## Sr2Fe2(PO4)3F2 (P-1)
r²SCAN+U results
net magnetization: 0.00 Bohr magnetons per atom

## CsCdPuSe3 (Cmcm)
r²SCAN+rVV10 results
net magnetization: 0.83 Bohr magnetons per atom